formula & case & theory & remark & smallest bond length d(Ga–O) [Å] & longest Ga–O bond length [Å] \\
\hline
bare amorphous InGaZnO4 & surface Ga atom (bonded to 5 O; 4.1 Å below the adsorbate-free surface's top heavy atom) beside reacted GaMe3 (split into C2H6Ga (on O) and CH3 (on Ga)), coverage 0.86 per nm² & r²SCAN+rVV10 & one small patch, and a learned potential made the glass; other products may be lower & 1.87 & 2.08 \\